Calculated properties

Q: What does PBEsol+DMFT give for a W substitutional on Nb in hexagonal zirconium niobium ruthenium carbide (ZrNbRuC) (P-6m2) (1 in 8)?
A: The maximum long-time d-shell magnetic moment in the paramagnetic phase is 0.097 μB and the maximum equal-time d-shell moment is 1.674 μB.

Task: estimate the PBEsol+DMFT result for Fe5Co6Al (C2/m).
Answer: maximum long-time d-shell magnetic moment in the paramagnetic phase 2.473 μB and maximum equal-time d-shell moment 2.714 μB

Task: estimate the PBEsol+DMFT result for a Ge substitutional on Al in cubic V$_{6}$AlSn intermetallic (Pm-3) (1 in 4).
Answer: maximum long-time d-shell magnetic moment in the paramagnetic phase 0.427 μB and maximum equal-time d-shell moment 1.943 μB

Task: estimate the PBEsol+DMFT result for a Si substitutional on Ge (next to 2 Co and 4 Fe) in monoclinic iron cobalt germanide (Fe$_{5}$CoGe$_{6}$) (P2/m) (1 in 12).
Answer: maximum long-time d-shell magnetic moment in the paramagnetic phase 1.233 μB and maximum equal-time d-shell moment 2.013 μB

Q: What does PBEsol+DMFT give for a La substitutional on Sr in double perovskite Sr$_{2}$CoNbO$_{6}$ (Fm-3m) (1 in 8)?
A: The maximum long-time d-shell magnetic moment in the paramagnetic phase is 3.674 μB and the maximum equal-time d-shell moment is 3.716 μB.

Q: What does PBEsol+DMFT give for W substituting for Fe (next to 4 Fe and 4 Si) in Fe3Si (Fm-3m) (1 in 24)?
A: The maximum long-time d-shell magnetic moment in the paramagnetic phase is 2.367 μB and the maximum equal-time d-shell moment is 2.624 μB.

Task: estimate the PBEsol+DMFT result for Mn substituting for Cd in CdCN2 (R-3m) (12.5% Mn).
Answer: maximum long-time d-shell magnetic moment in the paramagnetic phase 4.804 μB and maximum equal-time d-shell moment 4.825 μB

Task: estimate the PBEsol+DMFT result for tetragonal CoPt$_{4}$Pd intermetallic (P4/mmm).
Answer: maximum long-time d-shell magnetic moment in the paramagnetic phase 1.480 μB, maximum equal-time d-shell moment 1.874 μB and ratio of the quasiparticle effective mass to the band mass 2.134

Task: estimate the PBEsol+DMFT result for tetragonal Ti$_{2}$Ag$_{3}$ intermetallic (I4/mmm).
Answer: maximum long-time d-shell magnetic moment in the paramagnetic phase 0.655 μB, maximum equal-time d-shell moment 1.791 μB and ratio of the quasiparticle effective mass to the band mass 1.616

Q: What does PBEsol+DMFT give for the (100) surface of Fe2NiAs (I4/mmm) (5.2 Å film)?
A: The maximum long-time d-shell magnetic moment in the paramagnetic phase is 2.578 μB and the maximum equal-time d-shell moment is 2.753 μB.

Q: What does PBEsol+DMFT give for the (110) surface of Cr4SnS8 (F-43m) (10.6 Å film)?
A: The maximum long-time d-shell magnetic moment in the paramagnetic phase is 3.246 μB and the maximum equal-time d-shell moment is 3.474 μB.

Q: What does PBEsol+DMFT give for cubic FeRh$_{2}$In intermetallic (Fm-3m)?
A: The maximum long-time d-shell magnetic moment in the paramagnetic phase is 3.046 μB and the maximum equal-time d-shell moment is 3.157 μB.

Task: estimate the PBEsol+DMFT result for Heusler ErPd2In.
Answer: maximum long-time d-shell magnetic moment in the paramagnetic phase 0.000 μB and maximum equal-time d-shell moment 0.729 μB

Q: What does PBEsol+DMFT give for cubic CrCo$_{3}$ intermetallic (Pm-3m)?
A: The maximum long-time d-shell magnetic moment in the paramagnetic phase is 0.563 μB, the maximum equal-time d-shell moment is 2.113 μB and the ratio of the quasiparticle effective mass to the band mass is 1.578.

Task: estimate the PBEsol+DMFT result for the (001) surface plane of tetragonal manganese gallium germanide (MnGaGe) (I4/mmm) (11.5 Å film).
Answer: maximum long-time d-shell magnetic moment in the paramagnetic phase 2.844 μB and maximum equal-time d-shell moment 3.183 μB

Q: What does PBEsol+DMFT give for tetragonal Ta$_{2}$Co$_{3}$Al$_{3}$ intermetallic (P-4m2)?
A: The maximum long-time d-shell magnetic moment in the paramagnetic phase is 0.495 μB, the maximum equal-time d-shell moment is 1.514 μB and the ratio of the quasiparticle effective mass to the band mass is 1.512.